DFT results

- α-cristobalite SiO2(101) terminated by 4.9 non-geminal single silanol groups per nm², reaction O-H* + Cu(dmap)2 → O-Cu(dmap)* + Hdmap (first ligand exchange; dmap = 1-dimethylamino-2-propoxo), 1.63 nm² surface cell: r2SCAN+rVV10 TS distance between the H and O atoms that become bonded 1.14 Å, TS distance between the Cu and O atoms that become bonded 2.42 Å, d(O–H) at the TS (bond cleaved) 1.28 Å, d(Cu–O) at the TS (bond cleaved) 1.99 Å, d(Cu–N) at the TS (bond cleaved) 2.04 Å, lower bound on the imaginary frequency of the transition state 195 cm-1